Calculated properties

Crystal & Symmetry & Theory & G [GPa] & E [GPa] \\
\hline
Be1 Pt1 Si1 & Pnma, orthorhombic & DFT-r2SCAN & 48 & 132 \\
SrHfGeO5 & C2/c & DFT-r2SCAN & 49 & 129 \\
Ca2Zn3Al5 & Ibam & DFT-r2SCAN & 45 & 109 \\
LuNi2B2C & I4/mmm & DFT-r2SCAN & 85 & 224 \\